First-principles data

Calculations on a F_i center in cubic diamond (carbon) (ground-state configuration along the migration path) with r2SCAN meta-GGA (remark: depends on the cell's size; a rival form or path lies close; this method missed its lab check) yield a relaxation volume (charge -1, Fermi level at the valence band top) of 13.2 Å³ and a relaxation volume (charge -1, Fermi level at the conduction band bottom) of 12.4 Å³.
Calculations on the reaction CHCC(C)CHCHC* → CCHCHC(C)CC* + H* on Ir(211) with harmonic transition-state theory on r²SCAN+rVV10//rev-vdW-DF2 (remark: the same calculation in rev-vdW-DF2 missed its lab check on barriers) yield a log10 of the forward rate constant in s⁻¹ (200 °C) of 5.6, a log10 of the forward rate constant in s⁻¹ (300 °C) of 7.0, a log10 of the forward rate constant in s⁻¹ (400 °C) of 8.0 and a log10 of the backward rate constant in s⁻¹ (300 °C, per site at unit coverages) of 5.1.
With PBEsol ΔSCF on r²SCAN+rVV10 geometries, we obtain for an F atom (bonded to Hf; F-Hf 1.94 Å; one of 2 alike) of intact adsorbed HfF4 on amorphous SiO2 surface at a coverage of 4.1 Si-CH3 groups per nm² (coverage = 0.69/nm2) (remark: not checked against measurements; one small patch, and a learned potential made the glass) a core-level F 1s binding-energy shift (relative to F bonded to Hf in gaseous HfF4) of -3.34 eV.
Calculations on N on O's site next to N on O's site in alpha-Al2O3 (R-3c) (charge +2, spin 1, about C1 symmetry, nucleus: Al with 5 O at 1.83 to 1.98 Å and 1 N at 2.12 Å, 2.9 Å from the atom with the most spin) with PBEsol on HSE06 geometries yield a quadrupole coupling eQVzz/h of ²⁷Al of 4.59 MHz and a net spin on the atom (in its Voronoi cell) of 0.036 electrons.
With HSE06 on r²SCAN geometries, we obtain for In-substituted SiGe (F-43m, Si-site dopant fraction 6.25%, dopant concentration 1.5×10²¹ cm⁻³) (ordered alloy, neutral dopants in a periodic supercell, undoped r2SCAN lattice parameters, without SOC) (remark: this method missed its lab check) a calculated change in the band gap (undoped host with as many holes in jellium) of 0.002 eV, an optical effective mass (undoped host with as many holes in jellium) of 0.348 m_e and a unscreened plasma energy (undoped host with as many holes in jellium) of 2.41 eV.
With r2SCAN meta-GGA, we obtain for a near-interface Si dangling bond with two O and one Si back-bonds at SiO2 on Si(001) (model 2) (0.9 Å into the amorphous SiO2 from interface 1, total charge 0, reaction: Si• + HF → Si-F + H) (remark: one path at one site in one model; the released atom ends up bonded, not free; an end point may not be fully relaxed; not checked against measurements) an energy of the initial state relative to the neutral dangling bond alone and HF in the gas of -0.31 eV and a reaction energy from separated reactants to separated products of -0.55 eV.
Calculations on gaseous NHBr2 (name: dibromoamine) with PBE0-D3(BJ)//ωB97X-D3(BJ) yield a vertical ionization energy of 9.68 eV.
With ωB97X-D3(BJ), we obtain for gaseous CoOI (name: iodooxocobalt) a harmonic wavenumber (mode 1 of 4 in ascending order) of 81 cm-1, a harmonic wavenumber (mode 2 of 4 in ascending order) of 82 cm-1, a harmonic wavenumber (mode 3 of 4 in ascending order) of 262 cm-1 and a harmonic wavenumber (mode 4 of 4 in ascending order) of 881 cm-1.
With HSE06 on r²SCAN+rVV10 geometries, we obtain for rock salt GaN (stress-free) (remark: not checked against measurements) a highest filled level relative to the wurtzite phase's (aligned at the anions) of 0.11 eV and a lowest empty level relative to the wurtzite phase's (aligned at the anions) of -1.08 eV.
With LAK, we obtain for La5Cu4P4O4Cl2 (I4/mmm) (r2SCAN structure) a ballistic conductance per area (across the (001) plane) of 0.00124 ×10¹⁵ S/m², a ballistic conductance per area (across the (100) plane) of 0.186 ×10¹⁵ S/m², a ballistic conductance per area (across the (110) plane) of 0.161 ×10¹⁵ S/m², a ballistic conductance per area (across the (101) plane) of 0.185 ×10¹⁵ S/m² and a ballistic conductance per area (across the (111) plane) of 0.161 ×10¹⁵ S/m².
With r2SCAN meta-GGA, we obtain for a Ga atom (with a share of the trapped electrons; neighbours O at 1.85, 1.87 and 1.90 Å; nearest metal In at 2.65 Å; 1.79 Å from the defect) at an O vacancy (charge 0; the missing O was bonded to 3 In and 1 Ga; nearest metals In at 1.7 Å, Ga at 1.8 Å, In at 2.4 Å, In at 2.6 Å and Zn at 3.3 Å) in low-density a-InGaZnO4 (ρ = 5.53 g/cm³) (remark: a learned potential made the glass) a gain of s electrons in the atom's sphere (relative to the same atom without the defect) of 0.08.
With PBEsol on rescaled r²SCAN geometries, we obtain for cleavage through a sheet of As on Al sites in the (111) plane of Al (Fm-3m) (3.63 As per nm² or 1 per 4 primitive cells of the plane, neutral cell, cut between atomic planes 2.30 Å apart) (remark: the same calculation in r2SCAN missed its lab check) a change in the relaxed work of separation per As atom (its segregation energy from the crystal to the new surface, negative if it embrittles) of -0.58 eV and a relative change in the relaxed work of separation (from the pure crystal's) of -17.0 %.
Calculations on a surface Cu atom (bonded to 9 Cu, and to Si of the adsorbate; level with the adsorbate-free surface's top heavy atom; Cu-Cu 2.48 to 2.55 Å, Cu-adsorbate Si 2.73 Å) beside the adsorbed product of the step SiH2Cl2 → SiH2Cl* + Cl* on bare (111)-oriented copper surface (coverage = 1.14/nm2) with r²SCAN ΔSCF on r²SCAN+rVV10 geometries (remark: its lab check passed, but had no case like this; the product may have lower forms) yield a core-level Cu 2p3/2 binding energy (from the Fermi level, calibrated to one measured line) of 932.62 eV, a core-level Cu 2p3/2 binding-energy shift (relative to the substrate's own line) of -0.18 eV, an initial-state part of the Cu 2p3/2 shift (relative to the substrate's own line) of -0.34 eV and a final-state (screening) part of the Cu 2p3/2 shift (relative to the substrate's own line) of 0.16 eV.
With transition-state theory on r²SCAN+rVV10, we obtain for the reaction Si-N + H2O → Si-OH + H-N of one molecule with one Si-N bond in a-SiCN:H with 39 at.% H (modeled as Si36N22C28H54) (for scission of one 1.77 Å bond chosen for a low saddle-point energy, between the attacked Si (bonded to 2 N, 2 C) and the leaving N (bonded to 1 H, 2 Si, at 116° and 118° to the bond)) (remark: not checked against measurements; the glass is a bond-switching model; leaves out any barrier to the bond's final parting; no tunnelling or back reaction) a log10 of the prefactor in s⁻¹ (including the zero-point term, 25 °C) of 12.5, a log10 of the rate constant in s⁻¹ (once the molecule is beside the bond, 400 °C) of 5.7, a log10 of the rate per bond in s⁻¹ (in equilibrium with the gas at 1 bar, 400 °C) of 2.2, a log10 of the prefactor in s⁻¹ (including the zero-point term, 400 °C) of 11.6, a log10 of the rate constant in s⁻¹ (once the molecule is beside the bond, 900 °C) of 7.9 and a log10 of the rate per bond in s⁻¹ (in equilibrium with the gas at 1 bar, 900 °C) of 3.4.
With DD-RSH-CAM, we obtain for interstitial W in B-Ta2O5 (C2/c) (remark: a lower state may be missing; spin-orbit coupling matters here, and is left out; less sure for a partly filled d or f shell; a charge may not be stable; this method missed its lab check) a transition level above valence band (+2/+1) of 4.22 eV and a transition level below conduction band (+2/+1) of 1.44 eV.
With r²SCAN + dilute-defect thermodynamics with r²SCAN vibrations, we obtain for Al on Zr's site in Zr4Al3 (P6/mmm) (site of multiplicity 2 and symmetry 6mm) (remark: not checked against measurements; uses lower magnetic states in which it wasn't relaxed) a log10 of the equilibrium concentration per lattice site at 400 °C (stoichiometric crystal) of -11.7, a log10 of the equilibrium concentration per lattice site at 400 °C (0.2 at.% excess Al) of -3.4 and a log10 of the equilibrium concentration per lattice site at 400 °C (0.2 at.% excess Zr) of -19.9.
With harmonic transition-state theory on RPBE//rev-vdW-DF2, we obtain for decomposition of adsorbed RhH(PF3)3 to adsorbed RhH(PF3)2 and adsorbed PF3 on Al/Rh-terminated RhAl(110) a log10 of the forward rate constant in s⁻¹ (200 °C) of 6.0, a log10 of the forward rate constant in s⁻¹ (300 °C) of 7.3, a log10 of the forward rate constant in s⁻¹ (400 °C) of 8.2 and a log10 of the backward rate constant in s⁻¹ (300 °C, per site at unit coverages) of -0.5.
With r²SCAN+rVV10, we obtain for antipolar orthorhombic (Pbca) Hf0.5Zr0.5O2 with Y on 6.25% of the cation sites, Ge on 3.12% of the cation sites and compensating vacancies on 1.56% of the O sites (stress-free, one quasi-random Zr15Hf14Y2GeO63 cell) a volume per cation site of 33.45 Å³.
Calculations on interstitial Ti in monoclinic HfO2 (P21/c) (net spin 0 μB at charge +2 and 1 μB at charge +1) with DD-r²SCAN (remark: the spin is unsure; a lower electronic state was found; the host also self-traps holes; such values missed their lab check) yield a vertical emission energy if radiative (hole capture at charge +1) of 3.73 eV and a vertical photoionization energy (hole release from charge +2) of 5.49 eV.
Calculations on an isolated pair of neutral K and Xe atoms (lowest electronic state found, relative to the separate atoms) with scalar-relativistic LDA (remark: not checked against measurements) yield an interaction energy (3.25 Å apart) of 0.048 eV, an interaction energy (3.5 Å apart) of -0.013 eV and an interaction energy (3.75 Å apart) of -0.037 eV.
With RPBE//r²SCAN+rVV10, we obtain for the reaction Zr* + F* + CH4(g) → Zr(CH3)* + HF(g) at a top Zr atom (originally bonded to 6 F) on ZrF4(100) in the β phase (periodic surface cell, 1.54 nm² in area) (remark: not checked against measurements) a reaction energy of the ligand's uptake of 2.50 eV.
With rev-vdW-DF2, we obtain for the reaction CH3CH(CH3)NCHCHNC(CH2)CH3* → CH3CH(CH3)NCHCHNC(CH)CH3* + H* on Al/Co-terminated CoAl(110) (remark: this method missed its lab check; the program warned about an electronic state) an activation barrier from the adsorbed reactant of 0.25 eV and an energy of the transition state relative to the gas-phase reactant of -3.70 eV.
Calculations on MoF6 adsorbed on Pt (111), bare (1.07 nm² of surface per supercell) with optB88-vdW//r²SCAN+rVV10 (remark: not checked against measurements; a structure isn't fully relaxed; its electronic state is in doubt) yield a molecular adsorption energy (negative if bound) of -0.53 eV.
Calculations on D011 nickel trialuminide with r²SCAN+rVV10//rev-vdW-DF2 yield a formation energy of -0.41 eV per atom. Experimentally, it has a formation enthalpy of -152 kJ/mol (ε, 298 K).